Calculated properties

compound	space group	method	electron occupation of the 2p subshell per carbon atom	carbon 2p band centre (filled states only, valence band top at zero) [eV]	electron occupation of the 1s subshell per hydrogen atom	hydrogen 1s band centre (filled states only, valence band top at zero) [eV]	electron occupation of the 2p subshell per oxygen atom	oxygen 2p band centre (filled states only, valence band top at zero) [eV]
C$_{16}$H$_{16}$BrNO	P2$_1$, #4	r2SCAN+rVV10	2.8	-4.63	0.7	-5.46	4.7	-3.30